- single Hf atom on freestanding 1H-phase MoS2 monolayer with both S atoms removed from each of two neighbouring columns, at the top of the penetration barrier: r²SCAN+rVV10 energy required to deform the sheet 2.78 eV
- alpha-Al2O3, carbon-hafnium pair (C_O–Hf_Al), charge +1, C1 symmetry, local vibrational mode: the only one: HSE06 at r²SCAN's lattice (remark: its lab check passed, but had no case like this; may lie within the host's longitudinal optical band) harmonic wavenumber 920 1/cm
- TiN (100), bare, reaction ZnEt2 → C4H9Zn* + H* (by C-H scission, on the surface's metal atoms; ZnEt2 = diethylzinc), 1.16 nm² supercell, gas pressure 10 Pa: transition-state theory on optB88-vdW//r²SCAN+rVV10 (remark: r2SCAN+rVV10 missed its lab check on sticking probabilities) Arrhenius activation energy E_a with the adsorbed state as initial state, T = 250 °C 1.60 eV, log10 k_fwd (k_fwd in s⁻¹, adsorbed reactant) at 250 °C -2.8, lg(k_rev/s⁻¹), T = 250 °C 5.4, log10 γ (γ = reaction probability per collision) at 250 °C -10.9
- vapor-phase elimination of atomic H from IrO2H to give IrO2: B2GP-PLYP-D3(BJ)//ωB97X-D3(BJ) (remark: not checked against measurements) bond dissociation energy at 0 K 3.48 eV
- free-standing (101) slab of polar orthorhombic (Pca21) ZrO2 with 8 cation layers, polarization along c, H2O adsorbed on both sides, 4 per side per 37 Å² surface cell: r²SCAN+rVV10 (remark: not checked against measurements; it may have no barrier to the lower form; only metastable) expansion (+) or contraction (−) of the 7–8 cation layer spacing relative to bulk (numbering starts at the face the polarization points toward) 2.0 %
- clean (110)-oriented GaAs surface, reaction Al (adatom) + Ga (top layer) → Al (top layer) + Ga (adatom) (an adatom's exchange into the top layer), surface cell area 1.35 nm²: rev-vdW-DF2//r²SCAN+rVV10 (remark: not checked against measurements) activation barrier 0.78 eV, reverse barrier from an intermediate 1.37 eV
- N on O's site in amorphous Ga-Zn oxide (Ga:Zn = 2:1), at an O site originally bonded to Ga at 1.83 Å, Ga at 1.94 Å, Zn at 2.09 Å: DD-PBE0 (remark: a learned potential made the glass; not checked against measurements, and a related check on crystals missed; one site in one model; includes a lasting rearrangement of the glass) transition level ε(+1/-1) measured down from the CBM 2.17 eV, transition level ε(+1/-1) measured from the VBM 2.49 eV
- amorphous Si44N62H26 (a model of SiN:H at 20 at.% H concentration), one Xe atom: rev-vdW-DF2 on r²SCAN+rVV10 geometries (remark: not checked against measurements; the glass is a bond-switching model; in some cells counted from a lower form of the glass) median lowest-site insertion energy E_ins (5 cells, free-gas reference, negative = bound) 0.84 eV
- the gas-phase reaction Si(nPr)F3 → SiHF3 + propene: PBE0-D3(BJ) modulus of the imaginary harmonic frequency of the transition structure 547 1/cm, d(C-H) of the breaking bond in the transition state 1.842 Å, d(Si-C) of the breaking bond in the transition state 2.079 Å, interatomic distance between silicon and hydrogen in the transition state, for the bond that forms 1.565 Å
- the reaction Hf(NH2)Cl2* → Hf(NH2)Cl* + Cl* on Hf/N-terminated HfN(100): harmonic transition-state theory on r²SCAN+rVV10//rev-vdW-DF2 (remark: the same calculation in rev-vdW-DF2 missed its lab check on barriers; the program warned about an electronic state) base-10 logarithm of the per-site reverse rate constant in s⁻¹ at 300 °C and unit coverages 8.4
- (10-11)-oriented, silicon-terminated hexagonal MoSi2 with an atomic chlorine overlayer, 1.07 nm² surface supercell: rev-vdW-DF2 (remark: not checked against measurements; the surface itself rearranges; at best metastable in rev-vdW-DF2; may be far too high, as forms that rebuild the surface were set aside) average formation energy per adsorbate at a coverage of 13.1 nm⁻², relative to gas-phase Cl2 -1.44 eV
- Ni adatom on freestanding monolayer 1T-HfS2: r²SCAN+rVV10 + SOC (remark: such values missed their lab check) transition level ε(+2/+1) measured from the VBM -0.28 eV, transition level ε(+2/+1) measured down from the CBM 1.84 eV, charge-state transition energy E(+2/+1) on the absolute vacuum scale -6.92 eV, transition level ε(+1/0) measured from the VBM 0.39 eV, transition level ε(+1/0) measured down from the CBM 1.18 eV, charge-state transition energy E(+1/0) on the absolute vacuum scale -6.25 eV
- amorphous In-Ga-O with In:Ga = 3:1, In atom (bonded to 6 O and 1 H; to 6 O without the defect; 2.00 Å from the defect) at interstitial H (charge -1; as H on metal; nearest metals In at 1.8 Å, In at 2.0 Å, Ga at 2.8 Å, In at 3.0 Å and Ga at 3.1 Å): r2SCAN meta-GGA (remark: not checked against measurements; a learned potential made the glass; usually not the lowest form at this charge; without the cell's charged background, about 0.2 eV higher per unit of positive charge; with the core hole its sign may differ) In 1s XPS binding energy shift (initial-state approximation) referenced to the mean of all In sites in the defect-free film 0.16 eV, In 1s BE shift (initial state only, same atom, defective minus pristine) 0.07 eV
- rutile cell of 8 TiO2 formula units with substitution of 1 Sr for Ti and 2 F for O, lowest-energy ordering found, stress-free Imm2 structure, ideal rutile setting with a ≤ b: DFT (PBEsol) (remark: the same calculation in r2SCAN+rVV10 missed its lab check; undoped rutile TiO2 comes out much too soft) wavenumber of the soft transverse optical phonon polarised along a 209 1/cm, soft-mode frequency (E ∥ b) 209 1/cm, soft phonon frequency for polarization along c 107 1/cm, relative weight of the soft mode in the phonon part of the permittivity (E ∥ a) 0.48, relative weight of the soft mode in the phonon part of the permittivity (E ∥ b) 0.48, soft-mode fraction of the ionic dielectric constant along c 0.12
- elementary step AlH3I* + TiI3* → TiHI3* + AlH2I* on the Al-terminated (110) surface of γ-TiAl: r²SCAN+rVV10//rev-vdW-DF2 (remark: the same calculation in rev-vdW-DF2 missed its lab check; a bond is so stretched that an adsorbate may be little more than its pieces; the saddle is only one stage's, and another may be higher; DFT didn't follow the whole path; the slab's lower magnetic state isn't used) energy barrier measured from the isolated adsorbed reactants 0.23 eV
- molybdenum impurity at the CSL Σ5 (310)[001] symmetric tilt boundary in fcc rhodium, substitutional at a Rh site 0.6 Å from the GB plane, one solute per 0.91 nm²: r2SCAN meta-GGA (remark: this method missed its lab check) E_seg vs. substitutional solute in bulk Rh (E_seg < 0: segregation favored) 0.20 eV